DFT results

Calculations on the (110) surface of HfZr4Zn (P4/mmm) (8.9 Å film) with HSE06 (remark: doubtful: it includes the strain energy of another functional's geometry) yield a specific surface energy of 1.64 J/m^2.
With N12-SX, we obtain for K2CaBr4(100) surface (No. 12) (18.3 Å thick layer) a VBM depth below vacuum of 6.60 eV.
Calculations on IrF4(100) surface (No. 43) (11.7 Å thick layer) with PBEsol yield an avg. NN distance r_NN of 1.882 Å, a geometric slab thickness excluding atomic radii of 12.89 Å and a shortest interatomic distance of 1.833 Å.
With LDA, we obtain for a sheet of ScTeI (Pmmn) (2 layers) a calculated band-gap energy of 0.63 eV.
With r²SCAN, we obtain for Hg3Zn4Te7 (No. 8) a formation energy of -0.40 eV/atom.
With HSE06, we obtain for Fe(111) surface (No. 225) (5.9 Å thick layer) a calculated band-gap energy of 0.00 eV. Experiment gives bulk Fe (Im-3m) a band gap of 0 eV (a metal, no gap).
Calculations on BaN3Cl (No. 11) with PBEsol (remark: doubtful) yield a hole effective mass (harmonic mean over directions) of 7.163 m₀.
Calculations on Ti5NbAl6 (No. 71) with HSE06 yield a density of states within about 0.4 eV of the Fermi energy of 0.522 states/eV per atom.
With r²SCAN, we obtain for FeGa2Al6 (No. 189) a lattice parameter a of 6.997 Å, a unit-cell edge length c of 3.260 Å, a mass density of 4.291 g/cm³, an avg. NN distance r_NN of 2.509 Å and a shortest interatomic distance of 2.422 Å.
With HSE06, we obtain for Br substituting for Po in Sr2MgPoO6 (C2/m) (1 in 4) (remark: doubtful: the cell isn't fully relaxed) a calculated width of the largest electronic gap close to E_F of 1.906 eV, a calculated ε(lowest unoccupied) − ε(highest occupied) of 0.763 eV, a cell spin magnetic moment of 1 μ_B and a maximum site-projected spin moment of 0.136 μ_B.
With HISS, we obtain for a neutral Sn vacancy defect in a sheet of MgSnAt4 (periodic cell with 36 atoms) a VBM depth below vacuum of 6.04 eV.
With SevenNet-l3i5 (machine-learned potential), we obtain for Al2SiGeO6 (P31m) a cell volume per atom of 11.7 Å³ per atom.
Calculations on Fe3Co2Ni(11-20) surface (No. 156) (3.7 Å thick layer) with HISS (remark: not the ground state) yield a calculated band-gap energy of 0.00 eV.
With r²SCAN, we obtain for SrCa3Al4O10 (P1) (remark: doubtful: the cell and its end members may not have kept one structure) a mixing enthalpy with respect to Ima2 Ca2Al2O5 and Ima2 Sr2Al2O5 of 3.800 meV per atom.
Calculations on Fe6AlGaSi4 (P6/mmm) with PET-OMat-S (machine-learned potential) yield a single-crystal elastic constant C44 of 78.55 GPa, a highest Gamma-point phonon wavenumber of the calculated cell of 453.3 cm^-1, a mixing enthalpy with respect to P6/mmm Fe3GaSi2 and P6/mmm Fe3AlSi2 of -0.147 meV per atom, a ν_H of 0.257, a polycrystalline longitudinal sound velocity of 7.410 km/s and a transverse elastic wave velocity in the polycrystal of 4.238 km/s.
Calculations on a thin film exposing the (110) face of RbScO2 (around 10 Å in thickness, indices relative to the ordered structure's axes, outermost Rb exchanged for Cs) with PBEsol yield a VBM depth below vacuum of 4.08 eV.
With r²SCAN, we obtain for Cd2OSe(100) surface (No. 36) (5.6 Å thick layer) an avg. NN distance r_NN of 2.237 Å, a geometric slab thickness excluding atomic radii of 4.292 Å and a shortest interatomic distance of 2.003 Å.
Calculations on CoNi2Ir (No. 123) with PBEsol (remark: doubtful: the cell and its end members may not have kept one structure) yield a mixing enthalpy with respect to Pm-3m CoIr3 and Pm-3m CoNi3 of 17.87 meV per atom.
With optPBE-vdW, we obtain for P incorporated on the Se sublattice (site 4 of 4) in Pt4SSe4Te3 (No. 1) (sublattice concentration 1/8) (remark: doubtful: the average over energy may be far from the value at the Fermi level itself, and can even change the other way) a density of states within about 0.4 eV of the Fermi energy of 0.333 states/eV per atom.
With r²SCAN, we obtain for a neutral Ni vacancy defect in AgNiPtO4 (No. 74) (periodic cell with 28 atoms) (remark: doubtful) a mean outward relaxation of the nearest neighbours around the defect of 0.203 Å and a largest displacement magnitude among host-lattice atoms of 0.238 Å.
With EV93, we obtain for a neutral Ge-on-Zn antisite (4-fold site) in Zn2GeSiN4 (Pm) (32-atom cell) a calculated width of the largest electronic gap close to E_F of 0.540 eV and a calculated ε(lowest unoccupied) − ε(highest occupied) of 0.431 eV.
With PET-OMat-S (machine-learned potential), we obtain for W2MoVO8(010) surface (No. 65) (3.4 Å thick layer) a specific surface energy of 0.96 J/m^2.
With PBEsol, we obtain for a thin film exposing the (100) face of PdAg3 (~12 Å slab cut parallel to {0001} of the hexagonal parent structure, with Zn occupying the outermost Ag sites) a vacuum work function of 4.62 eV.
With PBEsol, we obtain for P substituting for Pb in tetragonal PbTiO3 (P4mm) (1 in 8) (remark: doubtful) a cell spin magnetic moment of 0.109 μ_B and a maximum site-projected spin moment of 0.013 μ_B.
With r²SCAN, we obtain for Rb2TeO2F4(101) surface (No. 87) (15.3 Å thick layer) a VBM depth below vacuum of 6.68 eV.
With HSE06, we obtain for a neutral Ir-on-Ga antisite in FeIrGa (P-62m) (27-atom cell, from the pure elements) (remark: doubtful: it includes the strain energy of another functional's geometry) a defect formation energy of 1.10 eV.
With HSE06, we obtain for a neutral Zn vacancy defect (site 3 of 3) in HfFe6Zn6 (No. 12) (26-atom simulation cell, with respect to the elemental phases) (remark: doubtful: it includes the strain energy of another functional's geometry) a defect formation energy of 1.24 eV.
Calculations on MnPt3Sb8 (No. 148) with HSE06 (remark: not the ground state) yield a calculated band-gap energy of 0.00 eV.
With AM05, we obtain for Zn incorporated on the Al sublattice in Ir3RhAl4 (No. 139) (sublattice concentration 1/16) a density of states within about 0.4 eV of the Fermi energy of 0.241 states/eV per atom.
Calculations on the (100) surface of CuTa2O6 (Imm2) (5.7 Å film) with r²SCAN+D3(BJ)-ATM yield a VBM depth below vacuum of 6.64 eV.
Calculations on Cu2O (Pn-3m) with HSE06 yield a calculated width of the largest electronic gap close to E_F of 2.153 eV and a calculated ε(lowest unoccupied) − ε(highest occupied) of 2.153 eV. In experiments on Cu2O (Pn-3m), the band gap is 2.2 eV (cuprite).
Calculations on a neutral Ga-on-Pd antisite defect in CaPtPdGa2 (No. 129) (periodic cell with 30 atoms) with PBEsol yield a density of states within about 0.4 eV of the Fermi energy of 0.473 states/eV per atom.